Computed values

Bi₂RuFeO₆ in C2/m | DFT-PBEsol | density of states within about 0.2 eV of the Fermi level: 0.625 states/eV per atom | spin polarisation near the Fermi level: -32.80 % | largest spin moment on one atom: 3.049 μB
GePb₅C₂ in Pm | DFT-HSE06 (remark: doubtful: the k-mesh, or the interpolation on it, may be too coarse) | density of states within about 0.2 eV of the Fermi level: 0.362 states/eV per atom
MnPdNi in C2/m, external pressure of 7.5 GPa | DFT-r2SCAN | volume: 12.8 Å³ per atom
Nb₄Al₃ in P6/mmm | DFT-r2SCAN | energy of formation: -0.34 eV per atom